Formula & Symmetry & Method & Heat of formation [eV per atom] \\
\hline
NaAlSSe & R3m & LDA & -0.97 \\